Simulation summary

Q: What does the study of a defect in HSE06 (with r²SCAN's lattice and size correction) give for W on Zr's site in ZrO2 in Pca21?
A: The HSE06 donor charge transition level below the conduction band minimum is 2.17 eV, the acceptor transition level of the defect above the valence band maximum (HSE06) is 4.59 eV and the deepest defect level from the nearest band edge (HSE06) is 2.55 eV.

Task: estimate the HSE result for orthorhombic ordered GeTe0.8Se0.2 in Imm2.
Answer: calculated direct gap Eg^dir 0.84 eV and calculated SOC-corrected band gap 0.59 eV

Q: What does RPBE give for 1T-RhTe2 in P-3m1 (pH: 0)?
A: The OH adsorption potential (RPBE) is 0.99 V and the RPBE-calculated electrosorption valency of adsorbed OH is -1.

Q: What does r²SCAN give for interstitial Si in orthorhombic SrNbO3 (remark: with one O atom pushed out of its site)?
A: The binding energy for single-Si insertion is -5.17 eV and the ΔV on adding one Si atom is 17.6 Å³.

Q: What does r²SCAN+rVV10 give for corundum-type Ga2O3?
A: The magnetic moment per atom is 0.0 Bohr magnetons per atom.

Task: estimate the GGA-PBEsol result for the monoclinic BiScO4 (1 1 0) surface in P2/c (remark: may be polar).
Answer: γ_surf 0.9 J m⁻²

Q: What does r²SCAN give for the rhombohedral La2Pt6Al (0001) surface in R-3m?
A: The r2SCAN-calculated energy of nondissociative adsorption of H2S is -0.92 eV.

Q: What does the study of a defect (r²SCAN, against HSE06's band edges) give for a Fe-for-B substitution in monoclinic B4C in Cm?
A: The defect formation energy (DFE) with EF at the center of the band gap, under defect-favoring growth conditions is 2.58 eV.

Task: estimate the GGA-PBEsol result for Sc3AsTe2 in C2/m.
Answer: E_surf for the lowest-energy termination of the most easily formed face 0.54 J m⁻² and work function ϕ of the energetically favoured termination of the easiest-to-form crystal face 3.56 eV

Task: estimate the r²SCAN+rVV10 result for K2TeSe2 in Cmc21.
Answer: rigidity modulus 13 GPa and elastic modulus 32 GPa

Task: estimate the r²SCAN result for the orthorhombic Mn5Ga2Si (2 0 1) surface in Cmcm.
Answer: work function Φ 4.0 eV

Task: estimate the r²SCAN result for the cubic TiTaRe2 (2 1 0) surface in Fm-3m.
Answer: γ_surf 3.6 J m⁻²